formula	system	theory	remark	standard free energy change ΔG° at 25 °C [kJ mol⁻¹]
aqueous conversion of [Ga(HO2)3(H2O)2] (trigonal bipyramidal, singlet, ligand bound by 3 O, protonated at O ×3) to [Ga(HO2)2(H2O2)(OH)(H2O)] (trigonal bipyramidal, singlet, ligand bound by 2 O and 1 OH, protonated at O ×3 and coordinated O)	balanced by liquid water; ligand, in any protonation state: peroxide	r2SCAN-D4/SMD//B3LYP-D4 with no outer waters	not checked against measurements	4.9